Simulation summary

An O atom (bonded to N and 2 Hf of the surface) of reacted atomic O (turned into H2NO (with NH2 from the slab, on Hf)) on HfO₂(001) (monoclinic, aminated, 3.8 bridging NH₂ + 3.8 bridging OH per nm²) (coverage = 0.95/nm2) was studied in r²SCAN ΔSCF on r²SCAN+rVV10 geometries (remark: its lab check passed, but had no case like this; the surface is metastable, as it has a lower form; other products may be lower), where its EB(O 1s) (adsorbate-free surface E_vac = 0, calibrated to one experimental line) equals 536.31 eV, its EB(O 1s) − EB(substrate O 1s) equals 1.60 eV, its O 1s initial-state shift vs. the substrate line equals 0.83 eV and its screening component of the substrate-referenced oxygen 1s binding-energy shift equals 0.77 eV. A surface O atom (bonded to H and Si, and to Al of the adsorbate; donating an H bond to Cl; 0.3 Å above the adsorbate-free surface's top heavy atom) beside intact adsorbed [AlMe2Cl]2 on α-cristobalite SiO2(101) with 4.9 single silanols per nm² (coverage 0.61 per nm²) was studied in HSE06 ΔSCF on r²SCAN+rVV10 geometries (remark: its lab check passed, but had no case like this; partly dissociated, with a bond stretched by over 18%), where its EB(O 1s) (adsorbate-free surface E_vac = 0, calibrated to one experimental line) equals 539.35 eV and its EB(O 1s) − EB(substrate O 1s) equals 1.39 eV. An O atom (bonded to H and C; donating an H bond to O) of intact adsorbed acetylacetone (enol) on adsorbate-free Si(111) (2×2) surface with adatoms and rest atoms (coverage = 0.65/nm2) was studied in PBEsol ΔSCF on r²SCAN+rVV10 geometries (remark: the real surface's full reconstruction is left out; at best metastable, as a reacted form is lower), where its EB(O 1s) (adsorbate-free surface E_vac = 0, calibrated to one experimental line) equals 536.88 eV. An O atom (bonded to H and C, and to La of the surface) of intact adsorbed acetic acid on bare hexagonal La2O3(0001) (coverage 0.83 per nm²) was studied in PBEsol ΔSCF on r²SCAN+rVV10 geometries (remark: its lab check passed, but had no case like this; at best metastable, as a reacted form is lower; a little less sure, as it converged slowly), where its EB(O 1s) (adsorbate-free surface E_vac = 0, calibrated to one experimental line) equals 536.99 eV. Within PBEsol ΔSCF on r²SCAN+rVV10 geometries, a surface O atom (bonded to 2 Al; 4.9 Å below the adsorbate-free surface's top heavy atom) beside reacted Zr(NEtMe)4 (turned into C12H33N4Zr (with H from the slab, on O)) on amorphous Al2O3 with 7.2 OH per nm² (coverage 0.45 per nm²) (remark: its lab check passed, but had no case like this; one small patch, and a learned potential made the glass; the surface is metastable, as it has a lower form; other products may be lower) is found to have an EB(O 1s) (adsorbate-free surface E_vac = 0, calibrated to one experimental line) of 534.65 eV and an EB(O 1s) − EB(substrate O 1s) of -1.39 eV. Within r²SCAN ΔSCF on r²SCAN+rVV10 geometries, a surface O atom (bonded to 2 Zr, and to Si of the adsorbate; 0.1 Å above the adsorbate-free surface's top heavy atom) beside reacted SiMe3F (split into C3H9Si (on O) and F (on Zr)) on clean m-ZrO₂(-111) (coverage = 0.75/nm2) (remark: its lab check passed, but had no case like this; other products may be lower) is found to have an EB(O 1s) (adsorbate-free surface E_vac = 0, calibrated to one experimental line) of 536.03 eV, an EB(O 1s) − EB(substrate O 1s) of 0.88 eV, an O 1s initial-state shift vs. the substrate line of 0.16 eV and a screening component of the substrate-referenced oxygen 1s binding-energy shift of 0.72 eV.